| Crystal | System | Method | Remark | Result |
|---|---|---|---|---|
| phosphorus-doped oxide (PSG) with 1 P per 8 Si (Si32P4O74 cell) | reaction Si-O + NH3 → Si-NH2 + H-O of one molecule with one Si-O bond, scission of a representative 1.61 Å bond, with 4 O around the attacked silicon and 2 Si subtending 156° at the leaving oxygen | PBE0-D3(BJ) on r2SCAN+rVV10 geometries | the glass is a bond-switching model; the attacked bond doesn't fully break; a higher saddle may lie on the way | theoretical gamma-point energy gap of the simulation cell at the TS geometry 7.19 eV |
| Al2O3 in non-crystalline form | reaction Al-O + HCl → Al-Cl + H-O of one molecule with one Al-O bond, single reaction site chosen for low E_product, 1.76 Å bond, first shell of attacked Al: 4 O, of leaving O: 3 Al, θ at O = 97° and 128° relative to the bond | PBE0-D3(BJ) on r2SCAN+rVV10 geometries | a learned potential made the glass | theoretical gamma-point energy gap of the simulation cell before exposure to the molecule 6.23 eV |
| hydrogenated amorphous silicon carbon nitride (SiCN:H) with 39 at.% H (model composition Si36N22C28H54) | reaction Si-H + H2O → Si-OH + H2 of one molecule with one Si-H bond, at one 1.48 Å bond picked for a low product, with the attacked Si bonded to 2 H, 1 N and 1 C, and the leaving H to 1 Si | PBE0-D3(BJ) on r2SCAN+rVV10 geometries | the glass is a bond-switching model | theoretical gamma-point energy gap of the simulation cell before exposure to the molecule 5.49 eV; theoretical band gap E_g of the simulation cell (Γ point, pre-reactive complex) 5.36 eV; theoretical gamma-point energy gap of the simulation cell at the TS geometry 5.44 eV; theoretical Γ-point band gap of the product supercell 5.58 eV |